Calculated properties

Task: estimate the DFT (LDA) result for the (001) surface of B20 MnSi (P213) (4.5 Å film).
Answer: E_vac − E_F 4.64 eV

Task: estimate the DFT-PBE result for a neutral C vacancy (site 4 of 6) in GeSi5C6 (P3m1) (48-atom cell, from the pure elements) (remark: doubtful: it includes the strain energy of another functional's geometry).
Answer: energy of formation 4.05 eV

Q: What does MACE-MPA-0 (machine-learned potential) give for TiNbSi₄ (F222, no. 22)?
A: The incompressibility is 183 GPa.

Task: estimate the DFT-PBE result for the point defect P_{O} (3-fold site) in HfO₂ (Pca2₁, no. 29) (substitution level 1/16).
Answer: lattice constant a 5.350 angstrom, unit-cell parameter b 5.169 angstrom, unit-cell edge length c 5.162 angstrom, ⟨d_NN⟩ (dopant site, 3-fold coordination) 2.471 angstrom and change in average atomic volume 4.010 %

Q: What does PBE+D3(BJ) give for Bi₂Te₃ (R3̄m, no. 166) (at a (0001) biaxial strain of +1%)?
A: The lattice constant a is 4.427 angstrom and the unit-cell edge length c is 29.83 angstrom.
In experiments on unstrained Bi2Te3 (trigonal, layered, R-3m), a = 4.38, c = 30.36 Å.

Q: What does DFT-PBEsol give for Mg₂Hf₂ZrTiO₁₀ (Cm, no. 8) (remark: doubtful)?
A: The directional harmonic mean hole mass ⟨1/m_h*⟩⁻¹ is 1.099 mₑ.

Q: What does DFT-PBEsol give for the neutral point defect In_{Ge} in pyrochlore In₂Ge₂O₇ (44-site supercell, all Δμ = 0 relative to the elemental phases)?
A: The energy of formation is 3.18 eV.

Q: What does DFT-r2SCAN give for Fe₆PtNi (P6̄m2, no. 187)?
A: The lattice constant a is 5.128 angstrom, the unit-cell edge length c is 4.417 angstrom, the density is 9.720 g cm⁻³, the mean nearest-neighbour distance is 2.539 angstrom and the average bond length from Fe to its 12 closest atoms is 2.613 angstrom.